First-principles data

r2SCAN-D4/SMD//B3LYP-D4 with 12 explicit outer waters gives the formation of the [MoF(OH)4(H2O)]⁻ anion by H⁺ release from aqueous [MoF(OH)3(H2O)2] (remark: the same calculation in ωB97M-V/SMD missed its lab check; the method's mean absolute error on like measurements is 2.6 log units) a pKa at 25 °C of 4.8.

ωB97M-V/SMD//B3LYP-D4 with 12 explicit outer waters plus a DLPNO-CCSD(T) correction found without them gives the aqueous protolytic equilibrium [In(CH3N5)(OH)(H2O)4]²⁺ ⇄ [In(CH3N5)(OH)2(H2O)3]⁺ + H⁺ (ligand, in any protonation state: 5-aminotetrazolate) (remark: the same calculation in ωB97M-V/SMD missed its lab check; the method's mean absolute error on like measurements is 1.9 log units) a pKa at 25 °C of 6.6.

PBE0-D3(BJ)/SMD//B3LYP-D4 with no outer waters and a literature proton hydration energy predicts that the formation of the [MoO2(C3H2O4)(OH)(H2O)]⁻ anion by H⁺ release from aqueous [MoO2(C3H3O4)(OH)(H2O)] (ligand, in any protonation state: malonate) (remark: the same calculation in ωB97M-V/SMD missed its lab check; the method's mean absolute error on like measurements is 4.1 log units) has a pKa at 25 °C of -1.5.

r2SCAN-D4/SMD//B3LYP-D4 with 12 explicit outer waters gives the formation of the [TaF2(OH)4]⁻ anion by H⁺ release from aqueous [TaF2(OH)3(H2O)] (remark: the same calculation in ωB97M-V/SMD missed its lab check; the method's mean absolute error on like measurements is 2.6 log units) a pKa at 25 °C of 4.3.

r2SCAN-D4/SMD//B3LYP-D4 with 12 explicit outer waters gives the formation of the [SeO3(OH)]⁻ anion by H⁺ release from aqueous [SeO2(OH)2] (remark: the same calculation in ωB97M-V/SMD missed its lab check; the method's mean absolute error on like measurements is 2.6 log units; a structure keeps a stray imaginary mode; a species often fell apart among outer waters) a pKa at 25 °C of -3.3.

LC-ωPBE-D3(BJ)/SMD//B3LYP-D4 with no outer waters and a literature proton hydration energy predicts that the ionization equilibrium Co(OH)2(H2O)4 ⇄ H⁺ + Co(OH)3(H2O)⁻ + 2 H2O in aqueous medium (remark: the same calculation in ωB97M-V/SMD missed its lab check; the method's mean absolute error on like measurements is 4.1 log units) has a pKa at 25 °C of 7.7.

ωB97M-V/C-PCM//B3LYP-D4 with no outer waters and a literature proton hydration energy gives the aqueous equilibrium C2H3N3 ⇌ C2H2N3⁻ + H⁺ (ligand, in any protonation state: 1,2,4-triazole) (remark: the same calculation in ωB97M-V/SMD missed its lab check) a pKa at 25 °C of 13.1.

DLPNO-CCSD(T)/CBS//B3LYP-D4 plus ωB97M-V/SMD solvation with no outer waters and a literature proton hydration energy gives the ionization equilibrium [Ge(OH)4] + H2O ⇌ H⁺ + [Ge(OH)5]⁻ in water (remark: the same calculation in ωB97M-V/SMD missed its lab check; the method's mean absolute error on like measurements is 4.4 log units) a pKa at 25 °C of 14.5.

LC-ωPBE-D3(BJ)/SMD//B3LYP-D4 with no outer waters and a literature proton hydration energy predicts that the formation of the [NbO(C3H2O4)(OH)2(H2O)]⁻ anion by H⁺ release from aqueous [NbO(C3H2O4)(OH)(H2O)2] (ligand, in any protonation state: malonate) (remark: the same calculation in ωB97M-V/SMD missed its lab check; the method's mean absolute error on like measurements is 4.1 log units) has a pKa at 25 °C of -0.3.

ωB97M-V/C-PCM//B3LYP-D4 with no outer waters and a literature proton hydration energy gives the aqueous equilibrium [Ce(NH2OH)(H2O)7]³⁺ ⇌ [Ce(NH2O)(H2O)6]²⁺ + H2O + H⁺ (ligand, in any protonation state: hydroxylamine) (remark: the same calculation in ωB97M-V/SMD missed its lab check) a pKa at 25 °C of 0.0.

ωB97M-V/SMD//B3LYP-D4 with 12 explicit outer waters gives the acid dissociation equilibrium C9H7NO ⇌ H⁺ + C9H6NO⁻ in aqueous solution (ligand, in any protonation state: 8-hydroxyquinolinate) (remark: the method's mean absolute error on like measurements is 1.1 log units) a pKa at 25 °C of 7.5 and a standard Gibbs energy of reaction at 25 °C of 43.0 kJ/mol.

ωB97M-V/SMD//B3LYP-D4 with no outer waters and a literature proton hydration energy predicts that the aqueous equilibrium [Cu(NH2OH)(H2O)3]⁺ ⇌ [Cu(NH2OH)(OH)] + 2 H2O + H⁺ (ligand, in any protonation state: hydroxylamine) (remark: this method missed its lab check; the method's mean absolute error on like measurements is 4.1 log units) has a pKa at 25 °C of 5.1 and a standard Gibbs energy of reaction at 25 °C of 29.0 kJ/mol.

PBE0-D3(BJ)/SMD//B3LYP-D4 with no outer waters and a literature proton hydration energy predicts that the aqueous protolytic equilibrium [Ru(C3H3O4)(H2O)4]²⁺ ⇄ [Ru(C3H2O4)(H2O)4]⁺ + H⁺ (ligand, in any protonation state: malonate) (remark: the same calculation in ωB97M-V/SMD missed its lab check; the method's mean absolute error on like measurements is 4.1 log units) has a pKa at 25 °C of -3.3.

r2SCAN-D4/SMD//B3LYP-D4 with 12 explicit outer waters gives the aqueous equilibrium [Cu(C2H3O2)(H2O)5]⁺ ⇌ [Cu(C2H3O2)(OH)(H2O)3] + H2O + H⁺ (ligand, in any protonation state: acetate) (remark: the same calculation in ωB97M-V/SMD missed its lab check; the method's mean absolute error on like measurements is 2.6 log units) a pKa at 25 °C of 4.5.

ωB97M-V/SMD//B3LYP-D4 with no outer waters and a literature proton hydration energy gives the dissociation step [Ta(OH)4(H2O)2]⁺ = [TaO(OH)3(H2O)2] + H⁺ (aqueous) (remark: this method missed its lab check; the method's mean absolute error on like measurements is 4.1 log units) a pKa at 25 °C of 1.6 and a standard Gibbs energy of reaction at 25 °C of 9.4 kJ/mol.

PBE0-D3(BJ)/SMD//B3LYP-D4 with no outer waters and a literature proton hydration energy predicts that the aqueous equilibrium [ZnCl3(H2O)]⁻ ⇌ [ZnCl3(OH)]²⁻ + H⁺ (remark: the same calculation in ωB97M-V/SMD missed its lab check; the method's mean absolute error on like measurements is 4.1 log units) has a pKa at 25 °C of 13.9.